Calculated properties

compound, symmetry, case, experiment, theory, remark, E_vac − E_CBM [eV]
CdI2-type nickel dioxide, -, "isolated sheet, 1 layer", -, LDA+U, -, 7.24
α-cadmium sulphate, -, "(100) slab, 9.8 Å film", -, r2SCAN, -, 4.35
tetragonal BaPbO3, I4/mcm, "(100) surface, 9.0 Å film", -, PBE+D3, -, 5.68
Ga2AlAs3, Imm2, "(010) surface, 12.1 Å film", -, LDA, -, 4.31
monoclinic zirconium dioxide, -, "(010) slab, 7.8 Å film", ZrO2 (phase not stated): electron affinity 2.5 eV, LDA, doubtful: the cell's symmetry or starting geometry may have kept it from a lower structure, 1.74
Hg₂PBr, R3m, "(112̄0) slab, 6.5 Å film", -, PW91, -, 3.97
GeBi₂Te₄, R3̄m, "isolated sheet, 1 layer", -, HSEsol, -, 4.25
GaIn₂As₂Sb, Imm2, "(010) slab, 6.4 Å film", -, LDA, -, 4.43
KSbSe₂, P2/c, "(001) slab, 18.8 Å film", -, LDA, -, 4.13
Al₂CS, R3m, "(112̄0) slab, 6.9 Å film", -, HSE06@PBE, -, 3.44
A-type yttria, -, "(112̄0) slab, 3.6 Å film", Y2O3 (Ia-3): electron affinity 1.84 eV, RPBE, -, 1.15
YAlO3, R-3c, "(11-20) surface, 5.3 Å film", -, RPBE, -, 1.86
HAlO₂, Pa3̄, "(001) slab, 11.9 Å film", -, PBEsol, -, 2.75
Sb₂SSeTe, R3m, "isolated sheet, 1 layer", -, PBE+D2, doubtful, 4.89
In3Ga2Sb5, C2, "(100) surface, 20.1 Å film", -, PBE, -, 4.05
HfTiO4, -, "(100) film, about 8 Å thick", -, r2SCAN, -, 3.67